First-principles data

With r2SCAN+D3, we obtain for Sb2OF4 [Imm2, orthorhombic] an enthalpy of formation of -2.17 eV per atom.
With r2SCAN+rVV10, we obtain for NaBe4As4 [Cmmm, orthorhombic] an enthalpy of formation of -0.18 eV per atom.
With r2SCAN+D4, we obtain for AlSiCN [R3m, rhombohedral] an enthalpy of formation of -0.95 eV per atom.
Calculations on BS [I4/m, tetragonal] with r2SCAN yield an enthalpy of formation of -0.43 eV per atom.
Calculations on K2PbIn2O6 [C2/m, monoclinic] with r2SCAN yield an enthalpy of formation of -1.62 eV per atom.
Calculations on K4Cu3Sn20 [R3, rhombohedral] with r2SCAN+rVV10 yield an enthalpy of formation of -0.06 eV per atom.
Calculations on MgGa2GeO6 [R3, rhombohedral] with HSE06 yield an enthalpy of formation of -2.03 eV per atom.
With r2SCAN, we obtain for Si2B3P3 [R3m, rhombohedral] an enthalpy of formation of -0.20 eV per atom.
Calculations on AgSbSe2 [Cmc21] with r2SCAN+rVV10 yield an enthalpy of formation of -0.19 eV per atom. Experiment gives AgSbSe2 (Fm-3m) a formation enthalpy of -91 kJ/mol (298 K, EMF).
Calculations on ScSbO4 [P2/c] with r2SCAN yield an enthalpy of formation of -2.56 eV per atom.
Calculations on YCd2In [Fm-3m, cubic] with PBEsol yield an enthalpy of formation of -0.27 eV per atom.
With LDA, we obtain for Ac2CdH2 [I4/mmm, tetragonal] an enthalpy of formation of -0.51 eV per atom.